DFT results

Crystal	System	Functional	Remark	Average energy of the lowest minority-spin Mo d-like level in the conduction band referenced to the VBM [eV]	Bottom edge of the lowest Mo d level (minority spin) in the CB relative to the VBM [eV]	Maximum energy of the lowest minority-spin Mo d-like conduction-band resonance above E_VBM [eV]	Fractional occupation of the lowest minority-spin Mo d level in the CB [%]	Fraction on Mo of the lowest Mo d level in the minority-spin conduction band [%]
heavily Mo-doped ZnO (P6₃mc) at a doping level of 5.9×10²⁰ cm⁻³ (1.39% of Zn replaced)	periodic array of neutral dopants, at the undoped r2SCAN lattice, site symmetry 3m, no spin-orbit coupling	TASK on r2SCAN geometries	not checked against measurements	3.78	3.75	3.85	0.0	73
MgZnO2 (Pmc21) with Mo on 3.12% of the Mg sites (6.6×10²⁰ cm⁻³)	ordered alloy, periodic array of neutral dopants, at the undoped r2SCAN lattice, site symmetry 1, no spin-orbit coupling	TASK on r2SCAN geometries	not checked against measurements; another form is close in energy, and other methods may prefer it; dopant states pin the Fermi level, so the carrier count is an estimate	6.03	5.89	6.20	0.0	71